Computed values

Crystal; System; Theory; Remark; Result
cleavage of the Ge–O bond by HCl in water for the Ge(OH)3-OSiH3 cluster model of oxidized SiGe; 3 further explicit waters, etchant at 1 mol/L, its parts already together, associative path; DLPNO-CCSD(T)/CBS//B3LYP-D4 plus ωB97M-V/SMD solvation; this method missed its lab check; "Gibbs energy barrier at 25 °C (largest rise from the reactants or any minimum reached first) 39.9 kJ/mol; log10 of the Eyring rate per bond in s⁻¹ (25 °C, 1 mol/L of preassociated etchant) 5.8"
HF-promoted Si–N hydrolysis of the silicon nitride model cluster Si(NH2)3-NHSiH3 in water; 3 further explicit waters, etchant at 1 mol/L, associative path; r2SCAN-D4/SMD//B3LYP-D4; "this method missed its lab check; ωB97M-V's Si-N barriers are far below those from measured etch rates"; "Gibbs energy barrier at 25 °C (largest rise from the reactants or any minimum reached first) 32.0 kJ/mol; log10 of the Eyring rate per bond in s⁻¹ (25 °C, 1 mol/L of etchant) 7.2"